First-principles data

When lithium barium silver bromide (LiBa<sub>2</sub>AgBr<sub>6</sub>) (space group R3) is calculated with MACE-MPA-0 (machine-learned potential), the elastic constant C<sub>44</sub> is 3.92 GPa, the Poisson's ratio (Hill) is 0.362, the longitudinal acoustic velocity (polycrystalline average) is 2.087 km/s, the v<sub>t</sub> (polycrystal) is 0.970 km/s and the Debye temperature (elastic) is 100.2 K.
We ran rev-vdW-DF2 on Ag<sub>2</sub>Cs<sub>2</sub>HgSe<sub>4</sub>Zn (space group C222) (remark: doubtful: it includes the strain energy of another functional's geometry) and found that its heat of formation is -0.61 eV/atom.
When yttrium scandium indium nitride (YScInN<sub>3</sub>) (space group I4mm) is calculated with PET-OMat-S (machine-learned potential), the bulk modulus K is 160 GPa.
When Cu<sub>2</sub>HgSSe<sub>3</sub>Ti (space group Cm) (under +3% shear between [001] and [010]) is calculated with r²SCAN+SOC, the E<sub>strained</sub> − E<sub>unstrained</sub> is 1.072 meV per atom and the shear stress is 0.510 GPa.
When YZr<sub>2</sub>Pt<sub>2</sub>Rh intermetallic (space group I4mm) is calculated with PET-MAD-S 1.6 (machine-learned potential), the heat of formation is -1.05 eV/atom.
When sodium aluminum sulfide (NaAlS<sub>2</sub>) (space group P-4m2) is calculated with GAM, the m<sub>e</sub>* is 0.31 m₀.
When As<sub>4</sub>BeGe<sub>2</sub>Mg (space group I-4) is calculated with HISS, the calculated bandgap energy is 1.65 eV.
When TiWNi<sub>2</sub>Zn<sub>2</sub> intermetallic (space group P-3m1) is calculated with HSE06, the heat of formation is -0.08 eV/atom.